Calculated properties

With PBEsol on HSE06 geometries, we obtain for Ag on Si's site in diamond cubic Si (Fd-3m) (charge -2, spin 1/2, about C1 symmetry, nucleus: Si with 4 Si at 2.36 to 2.37 Å, 3.85 Å from the atom with the most spin) (remark: the isotropic part lacks core polarization) an isotropic ²⁹Si hyperfine coupling a of -31.1 MHz and an axial ²⁹Si hyperfine coupling b (A∥ = a + 2b) of -3.06 MHz.

With PBEsol + Boltzmann transport with a constant mean free path, we obtain for NbIrSi (Pnma) (r2SCAN structure, axes b < a < c) (remark: not checked against measurements) a transverse orbital magnetoresistance Δρ/ρ (averaged over three axes, with field times mean free path at 100 T nm) of 2.0 %, a transverse orbital magnetoresistance Δρ/ρ (averaged over three axes, with field times mean free path at 1000 T nm) of 71 %, a longitudinal orbital magnetoresistance Δρ/ρ (averaged over three axes, with field times mean free path at 100 T nm) of 0.82 % and a longitudinal orbital magnetoresistance Δρ/ρ (averaged over three axes, with field times mean free path at 1000 T nm) of 18 %.

Calculations on a surface Ir atom (bonded to 9 Ir, and to W of the adsorbate; 0.1 Å above the adsorbate-free surface's top heavy atom) beside reacted WOCl4 (split into Cl3OW (on Ir) and Cl (on Ir)) on bare Ir(111) (coverage 0.98 per nm²) with r²SCAN ΔSCF on r²SCAN+rVV10 geometries (remark: its lab check passed, but had no case like this; other products may be lower) yield a core-level Ir 4f7/2 binding energy (from the Fermi level, calibrated to one measured line) of 60.71 eV, a core-level Ir 4f7/2 binding-energy shift (relative to the substrate's own line) of -0.10 eV, an initial-state part of the Ir 4f7/2 shift (relative to the substrate's own line) of -0.27 eV and a final-state (screening) part of the Ir 4f7/2 shift (relative to the substrate's own line) of 0.17 eV.

With transition-state theory on HSE06-D3(BJ)//r²SCAN+rVV10, we obtain for the reaction MoF6 → MoF5* + F* (opening one of the surface's Si-N bonds) on amorphous Si3N4 with 4.3 F and 4.3 NH per nm² (1.16 nm² cell, gas at 10 Pa) (remark: r2SCAN+rVV10 missed its lab check on sticking probabilities; a higher saddle may lie on the way; its edge-sharing tetrahedra may be unusually reactive; no saddle was found; one patch of a glass that a learned potential made; the slab has a lower form) a log10 of the forward rate per site in s⁻¹, ignoring the reverse reaction (250 °C) of 4.2.

Calculations on polar orthorhombic (Pca21) ZrO2 with Gd on 6.25% of the cation sites and compensating vacancies on 1.56% of the O sites (clamped to the polar phase's (001) plane at +2% biaxial strain, in its own lowest orientation, one quasi-random Zr30Gd2O63 cell) with DFT-LDA (remark: not checked against measurements) yield a shortest edge of the pseudocubic cell of 4.975 Å, a middle edge of the pseudocubic cell of 5.143 Å and a longest edge of the pseudocubic cell of 5.320 Å.

With HSE06-D3(BJ)//r²SCAN+rVV10, we obtain for the reaction O-H* + Si2H6 → O-SiH3* + SiH4 on SiOCH, modeled as methylated amorphous SiO2 with 2.8 Si-CH3 and 1.4 OH per nm² (1.45 nm² cell) (remark: r2SCAN+rVV10 missed its lab check on barriers; one patch of a glass that a learned potential made; the slab may have a lower form) an activation barrier (from the adsorbed state) of 1.92 eV and a transition-state energy (relative to the separated reactants) of 1.35 eV.

Calculations on a Si interstitial in diamond-cubic germanium (charge +2, no free-carrier scattering, 1e20 defects/cm³) with r²SCAN + T-matrix and Boltzmann transport (remark: this method missed its lab check on dopants that give free carriers) yield a mean phonon-defect scattering rate from the force-constant change alone (0.5 THz) of 0.010 ns⁻¹, a mean phonon-defect scattering rate from the force-constant change alone (1 THz) of 0.16 ns⁻¹, a mean phonon-defect scattering rate from the force-constant change alone (1.5 THz) of 1.5 ns⁻¹, a mean phonon-defect scattering rate from the force-constant change alone (2 THz) of 45 ns⁻¹, a mean phonon-defect scattering rate from the force-constant change alone (3 THz) of 35 ns⁻¹ and a mean phonon-defect scattering rate from the force-constant change alone (4 THz) of 270 ns⁻¹.

Calculations on the Mg-Si pair (Mg_Hf–Si_Hf) in monoclinic hafnium(IV) oxide (P21/c) (charge -2, atom: O with 1 Si at 1.64 Å, 1 Hf at 2.06 Å and 1 Mg at 2.08 Å, 1.6 Å from the defect) with r²SCAN yield a Bader charge of O (ground state) of -1.51 e and a change in the Bader charge of O (from the perfect crystal) of -0.22 e.

Calculations on the adsorbed product of the step Hf(NMe2)4 → Hf(NMe2)3* + NMe2* on InP(110) (clean surface) (coverage 0.68 per nm²) with r²SCAN on r²SCAN+rVV10 geometries (remark: the product may have lower forms) yield a shift of the vacuum level by the adsorbate (relative to the adsorbate-free surface) of -0.96 eV.

Calculations on the reaction Cu(acac)2* → Cu(acac)* + acac* on Al-terminated θ-CuAl2(001) precovered with 3.8 CH3 per nm² (1.83 nm² cell, acac: acetylacetonate) with r²SCAN+rVV10//rev-vdW-DF2 (remark: the same calculation in rev-vdW-DF2 missed its lab check on clean surfaces' barriers; the surface itself rearranges; it may split as it lands; the barrier may be far too high, as the path may not begin at the reactant's lowest pose; the layer rearranges into a higher form than its reference, and a lower one may exist; the search may have missed a lower arrangement of the layer; an earlier saddle may be higher) yield an activation barrier from the adsorbed reactant of 0.70 eV.

Calculations on the Fe_W-V_Se defect pair in a free-standing 2H-WSe2 monolayer with HSE yield a most stable charge with Fermi level in mid gap of 0.00 e, a highest stable charge of 1 e and a lowest stable charge of -1 e.

With B2GP-PLYP-D3(BJ)//ωB97X-D3(BJ), we obtain for the gas-phase dissociative electron attachment e⁻ + C2H3Cl → CHClCH⁻ (as loosely held pieces) + H (parent molecule: chloroethylene) (remark: not checked against measurements) a thermochemical threshold energy at 0 K of 1.47 eV.